Computed values

According to ωB97X-D3(BJ), gaseous HfF4(OMe2)⁻ (doublet, anion of: (dimethyl ether)tetrafluorohafnium) (remark: the ion is at best metastable) has a largest F-Hf-O angle of 117 degrees.